Task: estimate the DFT-r2SCAN result for CaHg2Al2 (space group I4/mmm).
Answer: volume 22.1 Å³/atom

Task: estimate the r2SCAN+U result for Ni2CdF9 (space group P3).
Answer: largest atomic moment 2.16 μB and magnetisation 0.24 T

Q: What does the learned potential PET-OMATPES, at its own relaxed structure and not DFT's give for K2CoI3F (space group P21/m)?
A: The volume in a learned potential, at its own relaxed structure is 37.50 Å³ per atom, the formation energy in a learned potential, at its own relaxed structures is -1.518 eV per atom and the energy above rivals in a learned potential, at its own relaxed structures is 45 meV per atom.

Q: What does DFT-r2SCAN give for TiV2Co3B3 (space group Amm2)?
A: The volume is 9.7 Å³/atom.

Q: What does DFT-r2SCAN give for Ag3KCs2P2 (space group R-3m)?
A: The electronic permittivity by r2SCAN is 6.21.

Q: What does DFT-PBE give for Sn4NaCs3 (space group Cmcm)?
A: The density is 3.69 g/cm³, the energy above competing phases is 34 meV/atom and the cohesive energy is 2.27 eV/atom.

Q: What does r2SCAN+U give for Fe2Mo3O12 (iron(III) molybdate) (space group Pm)?
A: The volume is 20.0 Å³/atom.

Task: estimate the DFT-r2SCAN result for Mn2NaAsSe (space group P4mm).
Answer: net moment 0.00 μB/atom